Simulation summary

With PBE0, we obtain for AgAuSnO2 in C2/c a calculated direct gap E_g,dir of 2.459 eV.
Calculations on Hf2Ti2S5Se3 in Pm, no. 6 with r2SCAN+D3(BJ) yield an enthalpy of formation of -1.61 eV per atom.